Simulation summary

| formula | space group | functional | calculated band gap [eV] |
|---|---|---|---|
| Co2Pd7 | P-31m | PBEsol+DMFT | 0.00 |